Simulation summary

According to HSE06, In incorporated on the Hf sublattice adjacent to an O monovacancy in monoclinic hafnium dioxide (charge 0, spin 1/2, on the O site with 3 Hf at a mean 2.08 Å, about C1 symmetry, nucleus: O with 2 Hf at 2.01 to 2.09 Å and 1 In at 2.12 Å, 2.12 Å from the atom with the most spin) (remark: this charge is never the stable one) has a net p spin on the atom (in its PAW sphere) of 0.033 electrons. At the HSE06 level, Au on Si's site in α-quartz SiO2 [P3221] (charge -2, spin 1/2, about C1 symmetry, nucleus: O with 1 Si at 1.55 Å and 1 Au at 2.38 Å, 2.38 Å from the atom with the most spin) shows a net p spin on the atom (in its PAW sphere) of 0.050 electrons.